compound, system, method, remark, ground-state Bader charge of W [e], q_Bader(W) with the core hole (hole charge included) [e]
adsorbate-free W (110) facet, "surface W atom (bonded to 10 W, and to O of the adsorbate; 0.1 Å above the adsorbate-free surface's top heavy atom) beside intact adsorbed AlMe2(OiPr), adsorbed at a surface density of 0.88 × 10¹⁴ per cm²", r2SCAN on r2SCAN+rVV10 geometries, "at best metastable, as a reacted form is lower", 0.31, -0.28